Calculated properties

We ran DFT-r2SCAN on Ba2Pd3Ga4Ge (P-4m2) and found that its electrons per atom (filled shells, Ga 4p) is 2.2, its band centre from the Fermi level (filled shells, Ga 4p) is -2.82 eV, its electrons per atom (filled shells, Ge 4s) is 1.4, its band centre from the Fermi level (filled shells, Ge 4s) is -8.29 eV, its electrons per atom (filled shells, Ge 4p) is 2.9 and its band centre from the Fermi level (filled shells, Ge 4p) is -3.26 eV.

When La$_4$Ge$_2$N (Cmce) is calculated with DFT-r2SCAN, the electrons per atom (filled shells, Ge 4p) is 3.1, the band centre from the Fermi level (filled shells, Ge 4p) is -1.72 eV, the electrons per atom (filled shells, N 2p) is 3.9 and the band centre from the Fermi level (filled shells, N 2p) is -3.19 eV.

We ran DFT-r2SCAN on Co3Pt2 (Fdd2) and found that its electrons per atom (filled shells, Co 3d) is 7.7, its band centre from the Fermi level (filled shells, Co 3d) is -2.98 eV, its electrons per atom (filled shells, Pt 5d) is 9.1 and its band centre from the Fermi level (filled shells, Pt 5d) is -3.88 eV.

When 12H-Na$_2$Ba$_6$Ru$_2$V$_2$O$_{17}$ is calculated with DFT-r2SCAN, the electrons per atom (filled shells, O 2p) is 5.0 and the band centre from the valence band top (filled shells, O 2p) is -2.84 eV.

We ran r²SCAN+U on Y$_2$CoF$_8$ (C2/m) and found that its electrons per atom (filled shells, Y 4d) is 0.9, its band centre from the valence band top (filled shells, Y 4d) is -4.96 eV, its electrons per atom (filled shells, Co 3d) is 7.1, its band centre from the valence band top (filled shells, Co 3d) is -2.15 eV, its electrons per atom (filled shells, F 2p) is 5.6 and its band centre from the valence band top (filled shells, F 2p) is -4.22 eV.

We ran DFT-r2SCAN on Ba$_3$Pt$_4$As$_4$ (Immm) and found that its electrons per atom (filled shells, Ba 5p) is 6.0, its band centre from the Fermi level (filled shells, Ba 5p) is -13.26 eV, its electrons per atom (filled shells, Pt 5d) is 9.1, its band centre from the Fermi level (filled shells, Pt 5d) is -3.17 eV, its electrons per atom (filled shells, As 4s) is 1.8 and its band centre from the Fermi level (filled shells, As 4s) is -11.09 eV.

We ran r²SCAN+rVV10 on FrPaCl$_6$ (R$\bar{3}$m) and found that its electrons per atom (filled shells, Pa 6d) is 2.5, its electrons per atom (filled shells, Pa 5f) is 1.6, its band centre from the valence band top (filled shells, Pa 5f) is -1.02 eV, its electrons per atom (filled shells, Cl 3p) is 5.3 and its band centre from the valence band top (filled shells, Cl 3p) is -1.29 eV.

When KBaGaTe3 (Cmcm) is calculated with r²SCAN+rVV10, the electrons per atom (filled shells, K 3p) is 6.0, the band centre from the valence band top (filled shells, K 3p) is -13.84 eV, the electrons per atom (filled shells, Ba 5p) is 6.0, the band centre from the valence band top (filled shells, Ba 5p) is -13.01 eV, the electrons per atom (filled shells, Ga 4s) is 1.2 and the band centre from the valence band top (filled shells, Ga 4s) is -6.58 eV.

We ran r²SCAN+U on Cu3ZnFe4O12 (Im-3) and found that its electrons per atom (filled shells, Cu 3d) is 9.1, its band centre from the Fermi level (filled shells, Cu 3d) is -4.38 eV, its electrons per atom (filled shells, Zn 3d) is 10, its band centre from the Fermi level (filled shells, Zn 3d) is -6.27 eV, its electrons per atom (filled shells, Fe 3d) is 5.6 and its band centre from the Fermi level (filled shells, Fe 3d) is -6.02 eV.

When LaPdSnGe (Cmcm) is calculated with DFT-r2SCAN, the electrons per atom (filled shells, Sn 5s) is 1.3, the band centre from the Fermi level (filled shells, Sn 5s) is -7.75 eV, the electrons per atom (filled shells, Sn 5p) is 2.8, the band centre from the Fermi level (filled shells, Sn 5p) is -2.65 eV, the electrons per atom (filled shells, Ge 4s) is 1.4 and the band centre from the Fermi level (filled shells, Ge 4s) is -8.75 eV.

When Sr$_2$Ag$_3$Ga (Pmm2) is calculated with DFT-r2SCAN, the electrons per atom (filled shells, Ag 4d) is 9.9, the band centre from the Fermi level (filled shells, Ag 4d) is -5.00 eV, the electrons per atom (filled shells, Ga 4s) is 1.6, the band centre from the Fermi level (filled shells, Ga 4s) is -6.07 eV, the electrons per atom (filled shells, Ga 4p) is 2.9 and the band centre from the Fermi level (filled shells, Ga 4p) is -1.68 eV.

When schneiderhöhnite (Fe$_4$As$_5$O$_{13}$) is calculated with r²SCAN+U, the electrons per atom (filled shells, O 2p) is 5.1 and the band centre from the valence band top (filled shells, O 2p) is -4.20 eV.

We ran DFT-r2SCAN on MgScS2 (R-3m) and found that its electrons per atom (filled shells, Sc 3d) is 2.0, its electrons per atom (filled shells, S 3p) is 5.1 and its band centre from the Fermi level (filled shells, S 3p) is -5.51 eV.

We ran DFT-r2SCAN on Ca$_5$Pd$_6$Sn$_6$ (Im$\bar{3}$m) and found that its electrons per atom (filled shells, Pd 4d) is 9.4, its band centre from the Fermi level (filled shells, Pd 4d) is -3.05 eV, its electrons per atom (filled shells, Sn 5s) is 1.5, its band centre from the Fermi level (filled shells, Sn 5s) is -7.44 eV, its electrons per atom (filled shells, Sn 5p) is 3.3 and its band centre from the Fermi level (filled shells, Sn 5p) is -2.51 eV.

We ran r²SCAN+rVV10 on RuIrBi$_6$ (C2/m) and found that its electrons per atom (filled shells, Ru 4d) is 7.6, its band centre from the Fermi level (filled shells, Ru 4d) is -1.68 eV, its electrons per atom (filled shells, Ir 5d) is 8.2, its band centre from the Fermi level (filled shells, Ir 5d) is -2.39 eV, its electrons per atom (filled shells, Bi 6s) is 1.8 and its band centre from the Fermi level (filled shells, Bi 6s) is -10.65 eV.

When LaPd$_7$Bi$_2$ (I4/mmm) is calculated with DFT-r2SCAN, the electrons per atom (filled shells, Bi 6s) is 1.7, the band centre from the Fermi level (filled shells, Bi 6s) is -11.52 eV, the electrons per atom (filled shells, Bi 6p) is 3.2 and the band centre from the Fermi level (filled shells, Bi 6p) is -3.77 eV.